DFT results

HSE gives Y₄Al₃GaO₁₂ [P-1] a density of 5.603 g/cm³, a mean distance to the nearest neighbour of 1.973 Å, a lattice constant a of 5.187 Å, a lattice constant b of 5.386 Å, a lattice constant c of 7.408 Å and a mean distance from Ga to its 6 nearest neighbours of 1.974 Å.

r²SCAN gives the (100) face of Ag₅Al₃ [C2/m] (9.2 Å thick film) a surface energy of 0.89 J/m².